Simulation summary

| Compound | Functional | Valence offset (film less substrate) [eV] | Conduction offset (film less substrate) [eV] |
|---|---|---|---|
| tetragonal SrAu₂O₄(110) grown on hexagonal BaAl₂O₄(0001), coincidence cell 2 | r²SCAN+rVV10 with HSE06 band edges | 0.752 | -1.75 |
| trigonal SrMg₂Sb₂(0001) grown on hexagonal WS₂(0001) | r²SCAN+rVV10 with HSE06 band edges | 1.22 | 1.01 |
| monoclinic HfSe₃(001) grown on tetragonal MgF₂(110) | r²SCAN+rVV10 with HSE06 band edges | 5.78 | -3.02 |
| orthorhombic Si₂CN₄(100) grown on cubic CsPbF₃(100), coincidence cell 2 | r²SCAN+rVV10 with HSE06 band edges | -0.690 | 2.32 |
| cubic PbTe(110) grown on tetragonal RbAgO(101) | r²SCAN+rVV10 with HSE06 band edges | 0.774 | -1.72 |
| orthorhombic AlInN₂(010) [wurtzite (10-10)] grown on orthorhombic Ag₃AsS₄(110) | r²SCAN+rVV10 with HSE06 band edges | -0.177 | 0.750 |
| P-4m2 AlGaAs2(112) [zincblende (110)] on P42/mnm SnO2(100), fit 2 | r²SCAN+rVV10 with HSE06 band edges | 3.08 | 1.98 |
| orthorhombic GeSe(001) grown on cubic ScPdSb(110), coincidence cell 2 | r²SCAN+rVV10 with HSE06 band edges | -0.840 | 0.0913 |
| orthorhombic KCuO₂(010) grown on cubic SrS(100) | r²SCAN+rVV10 with HSE06 band edges | -0.445 | -0.919 |
| cubic NaCl(110) grown on cubic Cu₃VSe₄(110), coincidence cell 2 | r²SCAN+rVV10 with HSE06 band edges | -3.08 | 1.91 |
| cubic PbTe(110) grown on tetragonal ZnGeP₂(110) | r²SCAN+rVV10 with HSE06 band edges | 0.126 | -1.36 |
| R-3m SnSb2Te4(0001) on P-6m2 GaSe(0001) | r²SCAN+rVV10 with HSE06 band edges | 0.673 | -0.890 |
| rhombohedral BaTiO₃(11-20) grown on cubic Y₂Ti₂O₇(110) | r²SCAN+rVV10 with HSE06 band edges | 0.295 | -0.540 |
| orthorhombic InGaN₂(110) [wurtzite (10-10)] grown on tetragonal KrF₂(112) | r²SCAN+rVV10 with HSE06 band edges | 1.66 | -1.39 |
| cubic InSb(100) grown on cubic SnTe(100), coincidence cell 3 | r²SCAN+rVV10 with HSE06 band edges | -0.173 | -0.339 |
| cubic CaO(100) grown on rhombohedral CaPtF₆(12-32) | r²SCAN+rVV10 with HSE06 band edges | 2.54 | 3.20 |
| Pm-3m CsBr(110) on P-3m1 HfS2(0001) | r²SCAN+rVV10 with HSE06 band edges | 0.400 | 4.12 |
| cubic Mg₂Sn(110) grown on cubic CdTe(110) | r²SCAN+rVV10 with HSE06 band edges | 1.54 | 0.289 |
| trigonal SrZn₂As₂(10-11) grown on cubic BaSnO₃(100) | r²SCAN+rVV10 with HSE06 band edges | 3.09 | 1.59 |
| rhombohedral AgScO₂(0001) grown on rhombohedral LaAlO₃(0001) | r²SCAN+rVV10 with HSE06 band edges | 1.16 | -0.559 |
| cubic Na₂O(111) grown on tetragonal CuGaSe₂(101), coincidence cell 2 | r²SCAN+rVV10 with HSE06 band edges | -0.359 | 1.87 |
| tetragonal Ba₃In₂O₆(001) grown on cubic Li₂AgSb(100) | r²SCAN+rVV10 with HSE06 band edges | -2.87 | -1.42 |
| hexagonal Al₅C₃N(0001) grown on cubic ThO₂(111) | r²SCAN+rVV10 with HSE06 band edges | 2.61 | -1.13 |
| tetragonal BaCu₂O₂(001) grown on orthorhombic Sb₂S₃(100) | r²SCAN+rVV10 with HSE06 band edges | 0.784 | 1.58 |
| cubic K₂O(110) grown on monoclinic HfSe₃(001), coincidence cell 2 | r²SCAN+rVV10 with HSE06 band edges | -0.530 | 1.86 |
| R-3m KBiS2(10-14) on Pm-3m BaSnO3(110) | r²SCAN+rVV10 with HSE06 band edges | 2.20 | 1.30 |
| monoclinic ScTaO₄(110) grown on rhombohedral MgTiO₃(10-14) | r²SCAN+rVV10 with HSE06 band edges | 0.789 | 1.32 |
| P-3m1 Ge2Sb2Te5(0001) on Fm-3m CaF2(111) | r²SCAN+rVV10 with HSE06 band edges | 4.89 | -4.27 |
| cubic AlP(111)A grown on cubic GaAs(111)B, coincidence cell 3 | r²SCAN+rVV10 with HSE06 band edges | -1.34 | -0.385 |
| cubic Li₂S(111) grown on cubic BaTe(100) | r²SCAN+rVV10 with HSE06 band edges | -1.00 | 1.28 |
| tetragonal La₂Pd₂O₅(110) grown on orthorhombic SiS₂(100) | r²SCAN+rVV10 with HSE06 band edges | 2.83 | 1.82 |
| tetragonal Ga₂AsP(112) [zincblende (110)] grown on cubic ZrCoBi(110) | r²SCAN+rVV10 with HSE06 band edges | 0.0660 | 0.530 |